DFT results

## germanium (Ge), substitutional strontium dopant (SrGe), charge -2, Sr relaxed off the site, like an interstitial beside a vacancy
HSE06 results
remark: its small supercell probably lowers the symmetry; from a small supercell, whose images affect the defect strongly; rough, as an atom is too loosely held to be harmonic
stretching force constant between Sr and Ge (the 3 nearest Ge among the neighbors of Sr and of its starting site): 4.7 eV/Å²
stretching force constant between Sr and Ge (the 4th nearest Ge among the neighbors of Sr and of its starting site): 4.2 eV/Å²
stretching force constant between Sr and Ge (the 5th nearest Ge among the neighbors of Sr and of its starting site): 1.5 eV/Å²